When GaS 4-layer slab, AbbA/BccB/CaaC/BccB stacking (bottom-up stacking notation, uppercase anions) is calculated with LDA (remark: not checked against measurements), the spacing between the facing atomic planes of layers 1 and 2 (from the bottom) is 3.016 Å, the spacing between the facing atomic planes of layers 2 and 3 (from the bottom) is 3.013 Å and the spacing between the facing atomic planes of layers 3 and 4 (from the bottom) is 3.016 Å.